Simulation summary

Calculations on cadmium diffusion via vacancies in trigonal NV$_{2}$ (P$\bar{3}$1m, #162) (V-site substitutional–vacancy pair, vacancy also on the V site) with DFT (r2SCAN) (remark: not checked against measurements; activation energies built on it missed their lab check) yield an E$_{m}$ (3D) of 2.88 eV and a highest transition-state energy among the impurity hops, referenced to the ground-state impurity–vacancy complex of 1.18 eV.

With PBEsol on r2SCAN geometries, we obtain for indium diffusing interstitially in hexagonal NV (P$\bar{6}$m2, #187) (remark: not checked against measurements) a barrier to migration parallel to the (001) plane of 2.01 eV, an E$_{m}$ (3D) of 2.68 eV and a solution energy at the highest saddle point, relative to bulk In of 17.83 eV.